- amorphous InGaZnO4 (cooled at 270 K/ps), hydroxyl's O at interstitial H (charge +1): r2SCAN with a full core hole (remark: such values missed their lab check; a learned potential made the glass; some sites include a lasting rearrangement of the glass) E_centroid (O K-edge XAS, 528–548 eV, 1 eV broadening, calibrated to expt. ZnO peak, avg. of the 3 sites bonded to 1 In + 1 Ga) 539.50 eV, centroid of the O K-edge X-ray absorption spectrum between 528 and 548 eV, broadened by 1 eV, aligned to the experimental peak of ZnO and averaged over the 3 sites where O is coordinated by 1 In, 1 Ga and 1 Zn 539.52 eV, avg. O K-edge XAS ΔE_onset (16 sites, ref. same atom without defect) 1.93 eV, chemical shift of the O K absorption edge onset relative to the same atom with no defect (bottom of the range over 16 sites) 1.37 eV, O K-edge absorption onset shift relative to the same atom without the defect, maximum over 16 sites 2.56 eV, 1σ spread in the O K-edge onset shift across 16 sites 0.39 eV
- non-crystalline In–Ga–Zn oxide with [In]:[Ga]:[Zn] = 4:1:1, O atom (of those within 4 Å) whose 1s level changes most at an O vacancy (charge +2): r2SCAN with a full core hole (remark: such values missed their lab check; a learned potential made the glass; some sites include a lasting rearrangement of the glass) centroid of the O K-edge X-ray absorption spectrum between 528 and 548 eV, broadened by 1 eV, aligned to the experimental peak of ZnO and averaged over the 3 sites where O is coordinated by 2 In, 1 Ga and 1 Zn 538.38 eV, O K-edge NEXAFS centroid position (528 to 548 eV, broadened by 1 eV, energy axis calibrated on the experimental ZnO peak, mean of the 3 absorbing sites with a first coordination shell of 3 In) 538.16 eV, avg. O K-edge XAS ΔE_onset (16 sites, ref. same atom without defect) -0.28 eV, chemical shift of the O K absorption edge onset relative to the same atom with no defect (bottom of the range over 16 sites) -1.38 eV, O K-edge absorption onset shift relative to the same atom without the defect, maximum over 16 sites 0.40 eV, 1σ spread in the O K-edge onset shift across 16 sites 0.41 eV
- amorphous In-Ga-Zn oxide (In:Ga:Zn = 2:1:1), hydroxyl's O at interstitial H (charge +1): LAK with a full core hole on r2SCAN geometries (remark: such values missed their lab check; a learned potential made the glass; some sites aren't minima in HSE06; some sites include a lasting rearrangement of the glass) spectral centre of mass of the O K-edge absorption (528 to 548 eV, 1 eV smearing, calibrated using the measured peak of ZnO, maximum among 16 sites) 540.15 eV, 1-sigma spread of the intensity-weighted mean energy of the O K-edge absorption over 16 sites 0.33 eV, avg. O K-edge XAS ΔE_onset (16 sites, ref. same atom without defect) 1.98 eV, chemical shift of the O K absorption edge onset relative to the same atom with no defect (bottom of the range over 16 sites) 1.55 eV, O K-edge absorption onset shift relative to the same atom without the defect, maximum over 16 sites 2.46 eV, 1σ spread in the O K-edge onset shift across 16 sites 0.25 eV
- non-crystalline In–Ga–Zn oxide with [In]:[Ga]:[Zn] = 1:3:2, O atom (of those within 4 Å) whose 1s level changes most at an O vacancy (charge 0): r2SCAN with a full core hole (remark: such values missed their lab check; a learned potential made the glass) E_centroid (O K-edge XAS, 528–548 eV, 1 eV broadening, calibrated to expt. ZnO peak, avg. of the 4 sites bonded to 2 Ga + 1 Zn) 538.80 eV, E_centroid (O K-edge XAS, 528–548 eV, 1 eV broadening, calibrated to expt. ZnO peak, avg. of the 3 sites bonded to 1 Ga + 3 Zn) 538.76 eV, E_centroid (O K-edge XAS, 528–548 eV, 1 eV broadening, calibrated to expt. ZnO peak, avg. of the 3 sites bonded to 1 In + 2 Ga) 538.54 eV, centroid of the O K-edge X-ray absorption spectrum between 528 and 548 eV, broadened by 1 eV, aligned to the experimental peak of ZnO and averaged over the 3 sites where O is coordinated by 1 In, 2 Ga and 1 Zn 538.64 eV, avg. O K-edge XAS ΔE_onset (16 sites, ref. same atom without defect) -0.17 eV, chemical shift of the O K absorption edge onset relative to the same atom with no defect (bottom of the range over 16 sites) -0.74 eV
- a-Ga2O3, O atom (of those within 4 Å) whose 1s level changes most at an O vacancy (charge 0): r2SCAN with half a core hole (remark: such values missed their lab check; a learned potential made the glass; some sites include a lasting rearrangement of the glass) site-averaged O K-edge XANES centroid (17 sites, range 528–548 eV, broadening 1 eV, aligned to the experimental ZnO peak) 539.16 eV, spectral centre of mass of the O K-edge absorption (528 to 548 eV, 1 eV smearing, calibrated using the measured peak of ZnO, minimum among 17 sites) 538.60 eV, spectral centre of mass of the O K-edge absorption (528 to 548 eV, 1 eV smearing, calibrated using the measured peak of ZnO, maximum among 17 sites) 539.60 eV, 1-sigma spread of the intensity-weighted mean energy of the O K-edge absorption over 17 sites 0.33 eV, O K-edge NEXAFS centroid position (528 to 548 eV, broadened by 1 eV, energy axis calibrated on the experimental ZnO peak, mean of the 12 absorbing sites with a first coordination shell of 3 Ga) 539.20 eV, O K-edge NEXAFS centroid position (528 to 548 eV, broadened by 1 eV, energy axis calibrated on the experimental ZnO peak, mean of the 3 absorbing sites with a first coordination shell of 4 Ga) 539.18 eV
- non-crystalline In–Ga–Zn oxide with [In]:[Ga]:[Zn] = 1:1:2, random O atom, no defects: r2SCAN with a full core hole (remark: such values missed their lab check; a learned potential made the glass) E_centroid (O K-edge XAS, 528–548 eV, 1 eV broadening, calibrated to expt. ZnO peak, avg. of the 3 sites bonded to 2 Ga + 1 Zn) 538.76 eV, E_centroid (O K-edge XAS, 528–548 eV, 1 eV broadening, calibrated to expt. ZnO peak, avg. of the 4 sites bonded to 1 Ga + 2 Zn) 538.51 eV, centroid of the O K-edge X-ray absorption spectrum between 528 and 548 eV, broadened by 1 eV, aligned to the experimental peak of ZnO and averaged over the 6 sites where O is coordinated by 1 In, 1 Ga and 1 Zn 538.51 eV, E_centroid (O K-edge XAS, 528–548 eV, 1 eV broadening, calibrated to expt. ZnO peak, avg. of the 5 sites bonded to 1 In + 3 Zn) 538.62 eV
- a-In2O3, random O atom, no defects: LAK with a full core hole on r2SCAN geometries (remark: such values missed their lab check; a learned potential made the glass) site-averaged O K-edge XANES centroid (32 sites, range 528–548 eV, broadening 1 eV, aligned to the experimental ZnO peak) 538.21 eV, spectral centre of mass of the O K-edge absorption (528 to 548 eV, 1 eV smearing, calibrated using the measured peak of ZnO, minimum among 32 sites) 537.61 eV, spectral centre of mass of the O K-edge absorption (528 to 548 eV, 1 eV smearing, calibrated using the measured peak of ZnO, maximum among 32 sites) 538.54 eV, 1-sigma spread of the intensity-weighted mean energy of the O K-edge absorption over 32 sites 0.22 eV, O K-edge NEXAFS centroid position (528 to 548 eV, broadened by 1 eV, energy axis calibrated on the experimental ZnO peak, mean of the 13 absorbing sites with a first coordination shell of 3 In) 538.24 eV, O K-edge NEXAFS centroid position (528 to 548 eV, broadened by 1 eV, energy axis calibrated on the experimental ZnO peak, mean of the 19 absorbing sites with a first coordination shell of 4 In) 538.19 eV
- non-crystalline In–Ga–Zn oxide with [In]:[Ga]:[Zn] = 2:2:1, random O atom, no defects: r2SCAN with half a core hole (remark: such values missed their lab check; a learned potential made the glass) E_centroid (O K-edge XAS, 528–548 eV, 1 eV broadening, calibrated to expt. ZnO peak, avg. of the 7 sites bonded to 2 In + 1 Ga) 538.51 eV, E_centroid (O K-edge XAS, 528–548 eV, 1 eV broadening, calibrated to expt. ZnO peak, avg. of the 3 sites bonded to 3 In + 1 Zn) 538.69 eV, E_centroid (O K-edge XAS, 528–548 eV, 1 eV broadening, calibrated to expt. ZnO peak, avg. of the 4 sites bonded to 1 In + 2 Ga) 538.89 eV, centroid of the O K-edge X-ray absorption spectrum between 528 and 548 eV, broadened by 1 eV, aligned to the experimental peak of ZnO and averaged over the 6 sites where O is coordinated by 1 In, 1 Ga and 1 Zn 538.76 eV
- amorphous In-Ga-Zn oxide (In:Ga:Zn = 1:1:4), O atom (of those within 4 Å) whose 1s level changes most at an O vacancy (charge +2): r2SCAN with a full core hole (remark: such values missed their lab check; a learned potential made the glass; some sites include a lasting rearrangement of the glass) site-averaged O K-edge XANES centroid (16 sites, range 528–548 eV, broadening 1 eV, aligned to the experimental ZnO peak) 538.44 eV, spectral centre of mass of the O K-edge absorption (528 to 548 eV, 1 eV smearing, calibrated using the measured peak of ZnO, minimum among 16 sites) 537.81 eV, spectral centre of mass of the O K-edge absorption (528 to 548 eV, 1 eV smearing, calibrated using the measured peak of ZnO, maximum among 16 sites) 538.87 eV, 1-sigma spread of the intensity-weighted mean energy of the O K-edge absorption over 16 sites 0.25 eV, centroid of the O K-edge X-ray absorption spectrum between 528 and 548 eV, broadened by 1 eV, aligned to the experimental peak of ZnO and averaged over the 4 sites where O is coordinated by 1 In, 1 Ga and 1 Zn 538.48 eV, O K-edge NEXAFS centroid position (528 to 548 eV, broadened by 1 eV, energy axis calibrated on the experimental ZnO peak, mean of the 3 absorbing sites with a first coordination shell of 4 Zn) 538.50 eV
- amorphous In-Ga-Zn oxide (In:Ga:Zn = 3:1:1), O atom (of those within 4 Å) whose 1s level changes most at an O vacancy (charge +2): r2SCAN with half a core hole (remark: such values missed their lab check; a learned potential made the glass; some sites aren't minima in HSE06; some sites include a lasting rearrangement of the glass) site-averaged O K-edge XANES centroid (16 sites, range 528–548 eV, broadening 1 eV, aligned to the experimental ZnO peak) 538.57 eV, spectral centre of mass of the O K-edge absorption (528 to 548 eV, 1 eV smearing, calibrated using the measured peak of ZnO, minimum among 16 sites) 537.78 eV, spectral centre of mass of the O K-edge absorption (528 to 548 eV, 1 eV smearing, calibrated using the measured peak of ZnO, maximum among 16 sites) 539.11 eV, 1-sigma spread of the intensity-weighted mean energy of the O K-edge absorption over 16 sites 0.34 eV, E_centroid (O K-edge XAS, 528–548 eV, 1 eV broadening, calibrated to expt. ZnO peak, avg. of the 3 sites bonded to 2 In + 1 Ga) 538.41 eV, O K-edge NEXAFS centroid position (528 to 548 eV, broadened by 1 eV, energy axis calibrated on the experimental ZnO peak, mean of the 3 absorbing sites with a first coordination shell of 3 In) 538.15 eV
- amorphous In-Ga-Zn oxide (In:Ga:Zn = 10:1:1), O atom (of those within 4 Å) whose 1s level changes most at an O vacancy (charge 0): r2SCAN with a full core hole (remark: such values missed their lab check; a learned potential made the glass; most sites may ionize in a larger cell; some sites include a lasting rearrangement of the glass) site-averaged O K-edge XANES centroid (14 sites, range 528–548 eV, broadening 1 eV, aligned to the experimental ZnO peak) 538.22 eV, spectral centre of mass of the O K-edge absorption (528 to 548 eV, 1 eV smearing, calibrated using the measured peak of ZnO, minimum among 14 sites) 537.99 eV, spectral centre of mass of the O K-edge absorption (528 to 548 eV, 1 eV smearing, calibrated using the measured peak of ZnO, maximum among 14 sites) 538.57 eV, 1-sigma spread of the intensity-weighted mean energy of the O K-edge absorption over 14 sites 0.18 eV, E_centroid (O K-edge XAS, 528–548 eV, 1 eV broadening, calibrated to expt. ZnO peak, avg. of the 3 sites bonded to 2 In + 1 Ga) 538.36 eV, O K-edge NEXAFS centroid position (528 to 548 eV, broadened by 1 eV, energy axis calibrated on the experimental ZnO peak, mean of the 5 absorbing sites with a first coordination shell of 4 In) 538.09 eV
- amorphous In-Ga oxide (In:Ga = 1:1), hydroxyl's O at interstitial H (charge +1): LAK with a full core hole on r2SCAN geometries (remark: such values missed their lab check; a learned potential made the glass; some sites include a lasting rearrangement of the glass) O K-edge NEXAFS centroid position (528 to 548 eV, broadened by 1 eV, energy axis calibrated on the experimental ZnO peak, mean of the 3 absorbing sites with a first coordination shell of 2 In) 539.35 eV, E_centroid (O K-edge XAS, 528–548 eV, 1 eV broadening, calibrated to expt. ZnO peak, avg. of the 5 sites bonded to 2 In + 1 Ga) 539.62 eV, O K-edge NEXAFS centroid position (528 to 548 eV, broadened by 1 eV, energy axis calibrated on the experimental ZnO peak, mean of the 3 absorbing sites with a first coordination shell of 3 In) 539.03 eV, E_centroid (O K-edge XAS, 528–548 eV, 1 eV broadening, calibrated to expt. ZnO peak, avg. of the 4 sites bonded to 1 In + 1 Ga) 539.70 eV, avg. O K-edge XAS ΔE_onset (16 sites, ref. same atom without defect) 1.98 eV, chemical shift of the O K absorption edge onset relative to the same atom with no defect (bottom of the range over 16 sites) 1.27 eV